Calculated properties

crystal & symmetry & method & optical dielectric constant (real part, 633 nm) & ε″(633 nm) \\
\hline
MoRh$_{3}$V & C2/c, no. 15 & r2SCAN meta-GGA & -5.5 & 51 \\
MgNiIr & Imma & r2SCAN meta-GGA & -13 & 26 \\
Au$_{3}$GaMg$_{4}$ & P4/mmm, no. 123 & r2SCAN meta-GGA & -29 & 11 \\
DyGeNi & Pnma, no. 62 & r2SCAN meta-GGA & 2.7 & 15 \\